RhSc2O5 in C2/c, No. 15 by HSE06 hybrid DFT → calculated band gap 1.6 eV
Hg3As4O12Br2 in P-1, No. 2 by HSE06 hybrid DFT → calculated band gap 2.6 eV
MoZrCs2O6 in Fm-3m, No. 225 by r2SCAN meta-GGA → calculated band gap 1.7 eV
ZnFe2W in Fm-3m, No. 225 by r2SCAN meta-GGA → calculated band gap 0.0 eV
MoWBeZnN4 in P3m1, No. 156 by HSE06 hybrid DFT → calculated band gap 1.1 eV
Sn4Ru2Fe2Zr3Sc in Pm, No. 6 by r2SCAN meta-GGA → calculated band gap 0.0 eV
Sn2Co2Ge in Cmcm, No. 63 by r2SCAN meta-GGA → calculated band gap 0.0 eV
Al3Co2Fe in P4/mmm, No. 123 by r2SCAN meta-GGA → calculated band gap 0.0 eV